Relaxed structures from a DFT study of an ordered monolayer of the amine C12H27N (R-NH2 → RNH2*, R = dodecyl) on bare α-Al2O3(1-102)

They can include metastable forms, forms that only their symmetry keeps from distorting, and reference structures, such as a clean host or a free molecule. Many lattices were held, and may come from another functional. Learned potentials proposed many of the starting structures, and made any amorphous part.

A slab (12 Al, 12 C, 27 H, 1 N and 18 O atoms), relaxed in rev-vdW-DF2 with the first 10 atoms held:
70
Lattice="4.1846 -2.2544 0 2.4292 4.5089 0 0 0 48" pbc="T T F"
O 1.942 0.214 1
O 2.412 2.869 1
Al 1.066 1.7 1.405
Al 4.136 2.955 1.405
O 3.613 -1.349 1.92
O 4.373 1.151 1.92
Al 2.884 0.315 2.686
Al 6.163 1.457 2.686
O 1.775 1.754 3.135
O 3.791 3.577 3.135
O 3.475 -0.105 4.428
O 5.488 1.72 4.43
Al 5.285 -0.205 4.82
Al 4.412 3.184 4.822
O 1.233 0.344 5.539
O 2.912 2.347 5.534
Al 2.164 4.015 6.239
Al 3.034 0.647 6.263
O 2.847 -1.282 6.624
O 4.851 0.539 6.626
O 2.782 3.596 7.924
O 2.368 0.92 7.968
Al 2.174 -0.999 8.365
Al 5.438 0.101 8.358
O 3.949 -0.726 9.136
O 4.715 1.801 9.117
Al 2.412 4.251 9.623
Al 3.116 0.972 9.851
O 1.689 -0.188 10.124
O 2.155 2.489 10.126
H 4.974 0.278 11.217
N 4.088 0.711 11.601
H 4.448 2.786 11.579
H 3.628 0.045 12.231
C 4.451 1.961 12.32
H 5.47 1.869 12.744
H 2.442 2.248 13.032
H 1.16 -0.066 13.199
C 3.471 2.301 13.433
C 3.738 3.694 14.004
H 3.534 1.545 14.242
H 2.376 -0.738 14.296
H 4.679 -0.573 14.93
H 5.986 1.671 14.948
C 2.87 4.044 15.212
C 0.68 0.948 15.742
H 1.748 1.066 16.01
H 3.057 3.312 16.022
H 2.929 -1.074 16.685
H 4.048 1.188 16.691
C 3.997 -0.96 16.951
C 4.238 0.448 17.494
H 4.183 -1.698 17.756
H 5.307 0.563 17.758
H 3.405 2.933 18.449
H 2.307 0.665 18.451
C 3.376 0.786 18.71
C 3.615 2.195 19.249
H 3.573 0.049 19.514
H 4.688 2.317 19.491
H 0.38 0.168 20.204
H 1.702 2.418 20.246
C 2.778 2.536 20.482
C 3.03 3.949 21.007
H 1.678 -0.442 21.229
H 2.99 1.802 21.285
H 5.314 1.938 22.053
C 6.395 2.033 22.251
H 4.156 -1.446 22.595
H 2.456 3.606 23.083

A slab (12 Al, 12 C, 27 H, 1 N and 18 O atoms), relaxed in rev-vdW-DF2 with the first 10 atoms held:
70
Lattice="4.1846 -2.2544 0 2.4292 4.5089 0 0 0 48" pbc="T T F"
O 1.942 0.214 1
O 2.412 2.869 1
Al 1.066 1.7 1.405
Al 4.136 2.955 1.405
O 3.613 -1.349 1.92
O 4.373 1.151 1.92
Al 2.884 0.315 2.686
Al 6.163 1.457 2.686
O 1.775 1.754 3.135
O 3.791 3.577 3.135
O 3.475 -0.105 4.427
O 5.488 1.72 4.43
Al 5.285 -0.205 4.82
Al 4.412 3.184 4.823
O 1.233 0.344 5.539
O 2.911 2.346 5.532
Al 2.164 4.015 6.238
Al 3.034 0.647 6.263
O 2.847 -1.282 6.624
O 4.851 0.54 6.624
O 2.782 3.592 7.922
O 2.369 0.923 7.967
Al 2.176 -1.002 8.368
Al 5.438 0.102 8.356
O 3.954 -0.728 9.123
O 4.717 1.798 9.122
Al 2.421 4.251 9.617
Al 3.112 0.969 9.843
O 1.695 -0.197 10.115
O 2.156 2.491 10.136
H 5.035 0.457 11.234
N 4.055 0.644 11.603
H 3.583 -1.379 11.735
H 4.073 1.504 12.166
C 3.632 -0.51 12.416
H 2.595 -0.356 12.759
H 1.428 1.465 13.207
H 2.696 3.785 13.357
C 4.569 -0.837 13.573
C 0.109 0.031 14.154
H 4.481 -0.066 14.364
H 5.654 2.207 14.437
H 2.045 -0.19 15.1
H 3.36 2.052 15.101
C 0.976 -0.309 15.366
C 3.17 2.79 15.906
H 0.788 0.427 16.171
H 2.102 2.671 16.172
H 3.993 0.304 16.872
H 5.104 2.57 16.856
C 4.035 2.454 17.121
C 3.796 1.048 17.67
H 2.725 0.932 17.928
H 3.844 3.196 17.921
H 0.446 0.826 18.643
H 5.722 0.844 18.639
C 4.652 0.72 18.893
C 4.416 -0.687 19.439
H 3.342 -0.811 19.679
H 4.447 1.461 19.692
H 2.142 1.357 20.441
H 3.478 3.601 20.404
C 1.066 1.235 20.675
C 0.82 -0.178 21.204
H 6.357 1.953 21.423
H 5.034 -0.285 21.475
H 2.719 -0.398 22.257
C 1.639 -0.507 22.451
H 3.89 2.97 22.794
H 1.382 0.171 23.282

A slab (12 Al, 12 C, 27 H, 1 N and 18 O atoms), relaxed in rev-vdW-DF2 with the first 10 atoms held:
70
Lattice="4.1846 -2.2544 0 2.4292 4.5089 0 0 0 48" pbc="T T F"
O 1.942 0.214 1
O 2.412 2.869 1
Al 1.066 1.7 1.405
Al 4.136 2.955 1.405
O 3.613 -1.349 1.92
O 4.373 1.151 1.92
Al 2.884 0.315 2.686
Al 6.163 1.457 2.686
O 1.775 1.754 3.135
O 3.791 3.577 3.135
O 3.475 -0.105 4.428
O 5.487 1.72 4.43
Al 5.286 -0.205 4.82
Al 4.411 3.184 4.823
O 1.232 0.344 5.54
O 2.911 2.346 5.532
Al 2.163 4.015 6.24
Al 3.035 0.646 6.262
O 2.846 -1.282 6.625
O 4.852 0.539 6.626
O 2.78 3.593 7.924
O 2.373 0.923 7.965
Al 2.174 -0.997 8.368
Al 5.441 0.097 8.357
O 3.951 -0.728 9.128
O 4.717 1.802 9.131
Al 2.414 4.25 9.624
Al 3.122 0.973 9.848
O 1.689 -0.186 10.109
O 2.16 2.487 10.135
H 5.014 0.304 11.221
N 4.063 0.578 11.607
H 2.815 -1.089 11.753
H 4.199 1.423 12.175
C 3.457 -0.497 12.431
H 4.237 -1.151 12.856
H 2.047 0.957 13.135
H 3.297 3.316 13.288
C 2.587 0.081 13.541
C 4.01 3.583 14.095
H 3.227 0.465 14.36
H 4.534 2.646 14.371
H 5.652 0.642 15.023
H 0.331 0.56 15.056
C 0.812 -0.404 15.31
C 2.184 3.135 15.835
H 1.529 -0.171 16.122
H 2.664 2.174 16.101
H 3.835 0.207 16.794
H 5.124 2.379 16.781
C 5.609 1.42 17.047
C 4.561 0.453 17.595
H 5.047 -0.505 17.86
H 2.148 3.921 17.85
H 3.331 1.959 18.549
H 2.025 -0.196 18.558
C 3.811 0.997 18.811
C 2.759 0.033 19.356
H 3.24 -0.933 19.603
H 4.539 1.235 19.612
H 1.535 1.524 20.345
H 2.665 3.879 20.314
C 2.019 0.558 20.586
C 0.968 -0.418 21.116
H 3.881 3.123 21.342
H 2.75 0.781 21.389
H 3.92 -1.202 22.156
C 0.24 0.093 22.358
H 6.091 1.632 22.704
H 0.946 0.258 23.189

A slab (36 Al, 24 C, 54 H, 2 N and 54 O atoms), relaxed in rev-vdW-DF2 with the first 30 atoms held:
170
Lattice="-5.94 9.0178 0 -6.6137 -2.2544 0 0 0 48" pbc="T T F"
O -4.201 0.615 1
O -2.243 2.468 1
O -8.386 2.869 1
O -6.427 4.723 1
O -10.612 6.977 1
O -5.957 7.378 1
Al -5.548 -0.554 1.405
Al -2.478 0.701 1.405
Al -6.662 2.955 1.405
Al -3.119 3.955 1.405
Al -10.847 5.209 1.405
Al -7.303 6.209 1.405
O -7.185 -1.349 1.92
O -6.425 1.151 1.92
O -4.756 3.16 1.92
O -8.941 5.415 1.92
O -3.996 5.66 1.92
O -8.181 7.914 1.92
Al -7.914 0.315 2.686
Al -4.635 1.457 2.686
Al -8.82 3.712 2.686
Al -5.485 4.824 2.686
Al -9.669 7.078 2.686
Al -6.391 8.221 2.686
O -4.839 -0.501 3.135
O -2.823 1.323 3.135
O -9.023 1.754 3.135
O -7.008 3.577 3.135
O -11.192 5.831 3.135
O -6.594 6.263 3.135
O -7.322 -0.105 4.427
O -5.31 1.719 4.428
O -9.497 3.978 4.428
O -4.896 4.405 4.426
O -9.078 6.659 4.432
O -7.066 8.482 4.428
Al -5.507 -0.207 4.821
Al -2.204 0.92 4.818
Al -6.387 3.183 4.821
Al -3.086 4.309 4.817
Al -10.577 5.439 4.823
Al -7.263 6.566 4.824
O -3.702 0.091 5.537
O -7.889 2.351 5.527
O -2.953 2.598 5.529
O -7.136 4.855 5.536
O -5.458 6.859 5.539
O -11.323 7.106 5.539
Al -7.766 0.645 6.232
Al -4.446 1.763 6.242
Al -8.633 4.024 6.238
Al -5.341 5.157 6.257
Al -9.509 7.397 6.255
Al -6.199 8.522 6.266
O -5.951 0.548 6.623
O -1.342 0.973 6.618
O -5.521 3.225 6.623
O -3.524 5.055 6.612
O -9.717 5.479 6.634
O -7.695 7.304 6.637
O -4.263 -1.326 7.933
O -8.462 0.936 7.92
O -3.828 1.347 7.937
O -8.016 3.596 7.92
O -5.982 5.425 7.96
O -5.608 8.137 7.966
Al -2.002 1.202 8.348
Al -9.583 2.384 8.34
Al -5.364 0.114 8.353
Al -6.184 3.524 8.366
Al -10.425 5.74 8.382
Al -7.058 6.889 8.402
O -6.85 -0.691 9.111
O -1.922 -0.471 9.142
O -6.087 1.793 9.129
O -4.407 3.764 9.135
O -10.254 4.036 9.13
O -8.586 6.052 9.135
Al -7.712 1.004 9.617
Al -8.373 4.26 9.625
Al -4.184 1.983 9.677
Al -9.468 7.743 9.667
Al -5.256 5.466 9.871
Al -5.969 8.777 9.856
O -4.434 0.216 10.124
O -2.435 2.068 10.125
O -8.615 2.471 10.128
O -6.668 4.297 10.104
O -10.791 6.557 10.115
O -6.188 6.97 10.12
H -1.481 1.058 11.377
H -5.548 2.767 11.389
H -3.374 4.894 11.355
N -0.636 0.488 11.622
N -4.33 5.224 11.647
H -8.105 7.256 11.622
H -6.49 -1.115 11.866
H -3.81 2.672 11.944
H -4.22 6.177 12.017
C -4.856 2.877 12.251
H -3.04 -0.473 12.534
C -8.145 7.819 12.578
H -7.258 1.399 12.718
C -4.922 4.338 12.681
H -5.996 7.826 12.727
C -6.82 8.556 12.729
H -5.97 4.645 12.835
H -10.085 5.871 12.835
H -4.833 0.887 13.041
C -5.23 1.875 13.342
C -6.723 1.702 13.641
H -4.379 4.454 13.638
H -7.63 5.99 13.596
H -0.863 0.062 13.701
C -8.349 6.823 13.72
C -9.762 6.25 13.827
H -2.152 2.031 14.03
H -7.181 2.662 13.953
H -10.469 7.067 14.077
H -4.706 2.146 14.277
H -5.124 6.561 14.253
H -6.293 -0.237 14.476
H -9.215 4.294 14.569
C -6.913 0.647 14.735
H -8.088 7.305 14.683
C -9.845 5.15 14.889
C -1.73 2.425 14.976
C -4.644 6.902 15.188
H -3.51 0.283 15.291
H -2.374 3.28 15.263
H -6.476 4.837 15.44
H -5.267 7.744 15.549
H -6.489 1.03 15.683
H -1.061 0.545 15.811
H -9.388 5.519 15.827
H -3.992 4.958 15.874
C -1.79 1.343 16.06
C -4.678 5.762 16.207
C -3.166 0.709 16.252
C -6.074 5.172 16.415
H -4.916 -1.418 16.527
H -3.902 1.494 16.517
H -7.904 3.089 16.61
H -6.761 5.967 16.769
H -1.441 1.768 17.02
H -5.419 3.207 17.04
H -8.391 7.851 17.061
H -4.275 6.117 17.175
C -3.189 -0.382 17.323
C -6.105 4.001 17.398
C -4.566 -1.022 17.5
C -7.502 3.41 17.591
H -5.296 -0.239 17.786
H -2.793 3.62 17.83
H -5.733 8.151 17.811
H -8.186 4.203 17.953
H -6.883 1.426 18.18
H -9.842 6.074 18.233
H -2.852 0.041 18.289
H -5.706 4.328 18.377
C -10.537 6.878 18.543
C -7.54 2.23 18.563
C -8.951 1.684 18.782
C -11.936 6.298 18.752
H -6.696 -1.946 19.109
H -9.609 2.454 19.218
H -7.106 2.541 19.531
H -2.339 3.072 19.462
H -10.148 7.265 19.502
H -5.321 7.736 19.492

A slab (36 Al, 24 C, 54 H, 2 N and 54 O atoms), relaxed in rev-vdW-DF2 with the first 30 atoms held:
170
Lattice="12.5537 -6.7633 0 2.4292 4.5089 0 0 0 48" pbc="T T F"
O 10.311 -4.295 1
O 6.126 -2.041 1
O 10.781 -1.64 1
O 1.942 0.214 1
O 6.597 0.615 1
O 2.412 2.869 1
Al 9.435 -2.809 1.405
Al 12.505 -1.554 1.405
Al 5.251 -0.554 1.405
Al 8.32 0.701 1.405
Al 1.066 1.7 1.405
Al 4.136 2.955 1.405
O 11.982 -5.858 1.92
O 7.798 -3.603 1.92
O 12.742 -3.358 1.92
O 3.613 -1.349 1.92
O 8.558 -1.104 1.92
O 4.373 1.151 1.92
Al 11.253 -4.194 2.686
Al 14.532 -3.052 2.686
Al 7.069 -1.94 2.686
Al 10.348 -0.797 2.686
Al 2.884 0.315 2.686
Al 6.163 1.457 2.686
O 10.144 -2.755 3.135
O 12.16 -0.932 3.135
O 5.96 -0.501 3.135
O 7.975 1.322 3.135
O 1.775 1.754 3.135
O 3.791 3.577 3.135
O 11.843 -4.613 4.428
O 13.858 -2.787 4.429
O 7.661 -2.36 4.431
O 9.671 -0.534 4.431
O 3.476 -0.105 4.428
O 5.487 1.717 4.428
Al 13.653 -4.709 4.816
Al 9.476 -2.457 4.823
Al 12.779 -1.324 4.824
Al 5.29 -0.202 4.823
Al 8.591 0.926 4.822
Al 4.412 3.176 4.816
O 9.602 -4.165 5.54
O 11.283 -2.161 5.534
O 5.414 -1.912 5.533
O 7.094 0.092 5.539
O 1.234 0.344 5.531
O 2.911 2.349 5.531
Al 7.226 -1.62 6.246
Al 3.035 0.643 6.236
Al 2.17 4.02 6.238
Al 11.4 -3.862 6.261
Al 10.532 -0.49 6.251
Al 6.358 1.759 6.257
O 11.224 -5.791 6.631
O 13.221 -3.961 6.615
O 7.017 -3.54 6.63
O 9.042 -1.72 6.631
O 2.846 -1.284 6.616
O 4.843 0.55 6.631
O 6.539 -1.324 7.921
O 11.157 -0.895 7.928
O 2.328 0.925 7.93
O 2.8 3.582 7.93
O 10.763 -3.589 7.967
O 6.93 1.375 7.963
Al 13.765 -4.38 8.342
Al 2.199 -1.057 8.342
Al 10.549 -5.499 8.386
Al 6.305 -3.269 8.37
Al 9.659 -2.156 8.375
Al 5.46 0.141 8.379
O 12.338 -5.252 9.144
O 8.148 -2.97 9.128
O 13.104 -2.721 9.122
O 3.944 -0.697 9.13
O 8.891 -0.464 9.122
O 4.689 1.78 9.152
Al 7.286 -1.285 9.646
Al 3.075 0.986 9.632
Al 2.435 4.238 9.632
Al 10.787 -0.252 9.659
Al 11.472 -3.504 9.877
Al 6.594 2.008 9.876
O 10.081 -4.706 10.117
O 5.95 -2.46 10.093
O 10.524 -2.004 10.109
O 6.383 0.183 10.108
O 2.194 2.467 10.136
O 1.728 -0.185 10.154
H 13.23 -4.384 11.256
H 2.605 -1.319 11.345
N 12.42 -3.823 11.613
H 13.423 -1.985 11.655
H 4.879 -0.342 11.664
N 5.875 2.642 11.653
H 11.842 -4.411 12.223
H 5.564 1.858 12.24
C 13.02 -2.71 12.389
H 5.817 -2.581 12.43
C 4.383 -0.991 12.411
H 7.015 -0.392 12.613
H 2.106 2.746 12.814
H 12.216 -2.163 12.91
H 0.635 0.504 12.948
C 5.467 -1.797 13.125
H 3.827 -0.361 13.13
C 14.096 -3.227 13.344
H 8.116 -2.511 13.449
C 6.656 -0.918 13.519
H 9.402 -0.368 13.523
C 0.118 0.071 13.826
H 5.048 -2.304 14.017
C 7.813 -1.7 14.141
H 13.615 -3.715 14.212
H 6.329 -0.127 14.224
H 4.091 3.129 14.21
H 12.157 -5.858 14.341
H 2.693 0.933 14.39
H 10.494 -2.419 14.53
C 9.026 -0.824 14.458
H 9.389 -4.804 14.579
C 1.165 -0.551 14.753
H 7.468 -2.201 15.067
H 8.705 0.022 15.099
C 10.16 -1.571 15.161
C 2.23 0.421 15.256
H 3.723 -1.12 15.493
C 11.35 -0.676 15.509
H 4.881 1.128 15.553
H 3.089 3.484 15.617
H 12.878 -2.189 15.83
H 1.757 1.22 15.856
H 11.593 -4.46 16.036
H 8.546 -4.289 16.04
H 9.769 -2.026 16.092
C 3.32 -0.269 16.076
C 12.404 -1.355 16.384
C 4.477 0.65 16.467
H 7.195 1.239 16.55
H 5.936 -0.94 16.574
C 11.05 -4.904 16.895
H 2.873 -0.716 16.985
H 4.101 1.478 17.099
C 5.608 -0.081 17.191
H 11.903 -1.824 17.252
H 12.542 -6.409 17.358
H 10.557 -4.054 17.405
H 13.645 -4.134 17.485
H 7.126 -3.168 17.514
C 6.814 0.806 17.496
H 8.26 -0.804 17.599
C 12.052 -5.548 17.854
H 5.223 -0.517 18.133
H 6.492 1.666 18.114
C 7.951 0.07 18.205
C 13.123 -4.578 18.353
C 6.741 -3.558 18.476
H 11.509 -5.97 18.721
H 10.617 -0.671 18.661
H 2.105 0.695 18.781
H 12.636 -3.731 18.872
H 6.429 -2.671 19.056
H 7.58 -0.342 19.164
C 10.285 0.218 19.221
C 1.591 1.533 19.283
H 8.735 -3.645 19.378
H 2.361 2.251 19.609
H 9.938 -0.124 20.21
H 1.104 1.128 20.186

A slab (36 Al, 24 C, 54 H, 2 N and 54 O atoms), relaxed in rev-vdW-DF2 with the first 30 atoms held:
170
Lattice="-5.94 9.0178 0 -6.6137 -2.2544 0 0 0 48" pbc="T T F"
O -4.201 0.615 1
O -2.243 2.468 1
O -8.386 2.869 1
O -6.427 4.723 1
O -10.612 6.977 1
O -5.957 7.378 1
Al -5.548 -0.554 1.405
Al -2.478 0.701 1.405
Al -6.662 2.955 1.405
Al -3.119 3.955 1.405
Al -10.847 5.209 1.405
Al -7.303 6.209 1.405
O -7.185 -1.349 1.92
O -6.425 1.151 1.92
O -4.756 3.16 1.92
O -8.941 5.415 1.92
O -3.996 5.66 1.92
O -8.181 7.914 1.92
Al -7.914 0.315 2.686
Al -4.635 1.457 2.686
Al -8.82 3.712 2.686
Al -5.485 4.824 2.686
Al -9.669 7.078 2.686
Al -6.391 8.221 2.686
O -4.839 -0.501 3.135
O -2.823 1.323 3.135
O -9.023 1.754 3.135
O -7.008 3.577 3.135
O -11.192 5.831 3.135
O -6.594 6.263 3.135
O -7.322 -0.106 4.428
O -5.311 1.718 4.43
O -9.497 3.979 4.428
O -4.895 4.404 4.426
O -9.078 6.659 4.433
O -7.066 8.482 4.429
Al -5.508 -0.208 4.821
Al -2.203 0.92 4.818
Al -6.387 3.182 4.821
Al -3.086 4.308 4.817
Al -10.578 5.441 4.824
Al -7.264 6.567 4.824
O -3.702 0.09 5.537
O -7.889 2.35 5.526
O -2.952 2.598 5.53
O -7.136 4.855 5.533
O -5.458 6.86 5.537
O -11.324 7.106 5.541
Al -7.766 0.646 6.235
Al -4.445 1.761 6.24
Al -8.634 4.026 6.234
Al -5.341 5.158 6.255
Al -9.508 7.397 6.258
Al -6.199 8.52 6.269
O -5.952 0.548 6.628
O -1.339 0.973 6.621
O -5.519 3.223 6.625
O -3.523 5.053 6.611
O -9.72 5.48 6.636
O -7.695 7.304 6.64
O -4.265 -1.324 7.936
O -8.461 0.936 7.928
O -3.82 1.346 7.933
O -8.018 3.597 7.913
O -5.976 5.425 7.954
O -5.611 8.137 7.971
Al -9.581 2.389 8.338
Al -5.371 0.109 8.357
Al -1.994 1.199 8.351
Al -6.184 3.532 8.364
Al -10.432 5.743 8.386
Al -7.046 6.883 8.406
O -6.857 -0.69 9.126
O -6.084 1.796 9.134
O -4.402 3.763 9.143
O -10.254 4.038 9.134
O -8.586 6.059 9.133
O -1.917 -0.473 9.151
Al -7.713 1.008 9.628
Al -8.373 4.273 9.609
Al -4.18 1.979 9.652
Al -9.468 7.745 9.671
Al -5.246 5.449 9.906
Al -5.973 8.772 9.877
O -4.434 0.222 10.121
O -2.447 2.079 10.143
O -8.605 2.487 10.124
O -6.67 4.301 10.08
O -10.794 6.564 10.117
O -6.175 6.961 10.13
H -9.892 2.847 11.261
H -1.512 1.032 11.399
N -0.673 0.455 11.646
H -8.192 7.247 11.599
N -4.254 5.146 11.658
H -6.538 -1.153 11.929
H -6.311 3.301 11.92
H -3.795 3.138 12.013
H -4.342 6.002 12.218
C -4.351 3.941 12.535
H -3.109 -0.497 12.551
C -8.22 7.787 12.569
H -6.073 7.752 12.713
C -6.882 8.499 12.731
H -10.149 5.805 12.774
C -5.762 3.474 12.861
H -7.592 1.343 12.991
H -5.117 1.442 13.241
H -6.31 4.281 13.386
H -3.784 4.129 13.467
H -7.696 5.932 13.526
H -0.916 -0.016 13.714
C -5.748 2.215 13.727
C -8.422 6.753 13.68
C -9.831 6.162 13.774
C -7.147 1.642 13.962
H -10.546 6.966 14.047
H -2.357 1.764 14.207
H -5.152 6.374 14.181
H -7.806 2.442 14.355
H -9.245 4.204 14.478
H -6.482 -0.333 14.558
H -5.271 2.427 14.705
H -8.162 7.207 14.656
C -9.896 5.037 14.814
C -7.161 0.462 14.932
C -4.681 6.749 15.111
C -1.94 2.13 15.167
H -3.733 0.026 15.432
H -2.622 2.938 15.498
H -6.538 4.717 15.492
H -5.331 7.577 15.455
H -4.034 4.805 15.806
H -9.447 5.398 15.76
H -1.252 0.209 15.897
H -6.732 0.784 15.901
C -1.961 1.004 16.201
C -4.69 5.628 16.153
C -3.347 0.392 16.404
C -6.086 5.07 16.437
H -5.153 -1.701 16.657
H -4.051 1.182 16.73
H -7.91 3.007 16.708
H -6.742 5.887 16.798
H -5.418 3.124 17.107
H -4.238 5.995 17.094
H -8.604 7.475 17.094
H -1.581 1.386 17.168
C -3.365 -0.749 17.422
C -6.099 3.927 17.453
C -4.752 -1.355 17.63
C -7.493 3.341 17.678
H -2.74 3.506 17.923
H -5.938 7.838 17.906
H -5.447 -0.567 17.981
H -8.171 4.14 18.039
H -6.844 1.376 18.299
H -10.031 5.704 18.256
H -2.974 -0.383 18.391
H -5.686 4.282 18.417
C -10.706 6.5 18.624
C -7.519 2.173 18.665
C -8.922 1.602 18.875
C -5.49 8.182 18.853
H -0.226 -0.074 19.276
H -9.604 2.368 19.282
H -5.474 7.326 19.546
H -7.101 2.505 19.634
H -2.303 3.007 19.576
H -10.279 6.84 19.586
